r2SCAN meta-GGA gives NiAl3Ge3 in Cmmm a volume of 18.7 Å³/atom.

r2SCAN+U gives tetragonal spinel Cu2GeO4 a lead of the best altermagnetic order over the best other of -9.7 meV per magnetic atom.

r2SCAN+U gives orthorhombic NFO in Imma, #74 an energy above competing phases of 24 meV/atom.

r2SCAN meta-GGA gives Nb2PdSn2 in Pbcm a net magnetic moment of 0.00 μB/atom.

r2SCAN+rVV10 predicts that orthorhombic Sc2SeS2 in Fddd, #70 has a density of 3.52 g/cm³, an energy above competing phases of 1 meV/atom and a cohesive energy of 5.59 eV/atom.

r2SCAN+rVV10 gives monoclinic V3PdSb3 in Cm, #8 a volume of 20.4 Å³/atom.

r2SCAN meta-GGA predicts that monoclinic ZnFe2GeN4 in Pc, #7 has a density of 5.59 g/cm³, an energy above competing phases of 52 meV/atom and a cohesive energy of 4.42 eV/atom.

r2SCAN meta-GGA gives RbLuSb2O7 in Imma a volume of 13.3 Å³/atom.

r2SCAN meta-GGA predicts that monoclinic CuMgMo2N3 in Pm, #6 has a density of 7.51 g/cm³, an energy above competing phases of 59 meV/atom, a cohesive energy of 5.17 eV/atom and a states at Fermi level of 0.15 per eV per atom.

r2SCAN meta-GGA gives Cr2Cu5Ga3 in P21/m a density of 8.21 g/cm³, an energy above competing phases of 32 meV/atom, a cohesive energy of 3.57 eV/atom and a states at Fermi level of 0.31 per eV per atom.

r2SCAN meta-GGA gives triclinic Li7Nb2O9 in P-1, #2 (remark: the magnetic order is undecided) a net magnetic moment of 0.06 μB/atom.

r2SCAN meta-GGA predicts that cubic Sc2PtAl in Fm-3m, #225 has a formation energy of -0.85 eV/atom.

HSE06 hybrid DFT gives rhombohedral Li2GeIrO6 in R3, #146 a calculated least direct gap of 1.50 eV.

r2SCAN meta-GGA gives SrCrTiO6 in P-1 a calculated least direct gap of 2.47 eV.

HSE06 hybrid DFT gives layered perovskite Sr2VO4 a formation energy of -2.90 eV/atom.

r2SCAN+rVV10 predicts that trigonal Co3TiS5 in P-3m1, #164 has a formation energy of -0.83 eV/atom.

r2SCAN meta-GGA predicts that orthorhombic K3CoSn4 in Pmmn, #59 has a bulk modulus of 16 GPa.

r2SCAN meta-GGA gives Y2Re2O7 in Fd-3m a net magnetic moment of 0.00 μB/atom.

r2SCAN+U gives SrGdMnGeO6 in P21 a net magnetic moment of 0.30 μB/atom.

HSE06 hybrid DFT predicts that monoclinic Rb6As2TeSe3S4 in P2_1/m, #11 has a net magnetic moment of 0.00 μB/atom.

r2SCAN meta-GGA predicts that monoclinic bismuth niobate in Cc, #9 has an electronic permittivity by r2SCAN of 4.31.

r2SCAN meta-GGA gives monoclinic ZrNb3Mn8 in Cm, #8 a formation energy of -0.08 eV/atom.

r2SCAN+rVV10 gives orthorhombic PtHf2S5 in Cmcm, #63 a net magnetic moment of 0.00 μB/atom.

r2SCAN+rVV10 gives rhombohedral LaBiO2 in R-3m, #166 a density of 7.80 g/cm³, an energy above competing phases of 54 meV/atom, a cohesive energy of 5.70 eV/atom and a states at Fermi level of 0.05 per eV per atom.

r2SCAN+U gives GaV3O8 in Cm a formation energy of -2.33 eV/atom.

r2SCAN meta-GGA predicts that tetragonal Mo3N4 in P4/mmm, #123 has a volume of 11.0 Å³/atom.

r2SCAN+rVV10 predicts that tetragonal ZrZnBi2 in P4/nmm, #129 has a calculated band gap of 0.00 eV.

PBEsol+DMFT at 600 K with a fixed double counting, paramagnetic gives orthorhombic TiFeSi in Pnma, #62 (double counting: fixed, bands: pbesol, kelvin: 600) a paramagnet's gap by DMFT of 0.0 eV, a mass enhancement by DMFT of 2.30, an electronic heat capacity coefficient γ by DMFT, per formula unit of 28.1 mJ/(mol K²), a paramagnet's largest lasting local moment along one axis by DMFT of 1.10 μB and a largest instantaneous local moment along one axis by DMFT of 1.97 μB.

HSE06 fit to orders, Monte Carlo gives rhombohedral Fe2ScVO6 in R3, #146 (transition: Curie) a Curie temperature by the fit to orders in HSE06 of 333 K.

r2SCAN meta-GGA predicts that triclinic CaCoCrWSe6 in P-1, #2 has a largest atomic moment of 2.80 μB, a magnetisation of 0.00 T and a lead of parallel spins over the best other order of -7 meV per magnetic atom.

r2SCAN meta-GGA gives BeB2O4 in Cmc21 a net magnetic moment of 0.00 μB/atom.

r2SCAN meta-GGA predicts that Zn2Au2O3 in C2/m has a net magnetic moment of 0.00 μB/atom.